DFT results

r2SCAN meta-GGA run on (10-1) TaNaO₂ surface [P2₁/m] finished: ionization energy = 2.1 eV
r2SCAN+rVV10 run on Ga3N2O2F11 [C2/m], (100) surface finished: ionization energy = 7.4 eV
r2SCAN meta-GGA run on (10-10) Tl₃BSe₃ surface [P6₃/m] finished: ionization energy = 4.5 eV
r2SCAN+rVV10 run on (001) MgNa₂SiS₄ surface [C2/c] finished: ionization energy = 5.9 eV
r2SCAN+rVV10 run on (100) CdSeS surface [P2₁3] finished: ionization energy = 5.2 eV
r2SCAN meta-GGA run on (110) GaIn₂Li₃Te₆ surface [I-42d] finished: ionization energy = 5.8 eV
r2SCAN meta-GGA run on FeF4 [I41md], (110) surface finished: ionization energy = 9.5 eV
r2SCAN meta-GGA run on (120) BC₂P surface [Pna2₁] finished: ionization energy = 5.6 eV